Computed values

CsIBr2 (R-3m), (10-10) surface, 14.8 Å film | DFT (LDA) | ionization potential 6.00 eV
In₃Al₂N₃P₂ (Cm, no. 8), (010) surface, 7.2 Å film | r2SCAN+rVV10 | ionization potential 5.34 eV
francium lithium arsenide FrLi₂As, film, in (010) orientation,, about 14 Å thick (on the ordered crystal's own axes), with In for the outermost Li | HSEsol | ionization potential 4.09 eV
Hg₃ZrSe₂Br₆ (P2₁/c, no. 14), (001) surface, 20.3 Å film | DFT-HSE06 | ionization potential 6.64 eV
YbOBr (P4/nmm), sheet, 1 layer | HSE06+D3(BJ) (remark: 4f levels left out) | ionization potential 8.07 eV
AlSiO₃, film, in (101̄0) orientation,, about 8 Å thick (on the ordered crystal's own axes), with Se for the outermost O | DFT-HSE06 | ionization potential 5.55 eV
Cd₃Se₂Te (Imm2, no. 44), (100) surface, 13.2 Å film | DFT (LDA) | ionization potential 5.72 eV
In4PAs3 (Pmn21), (100) surface, 10.7 Å film | HISS | ionization potential 5.57 eV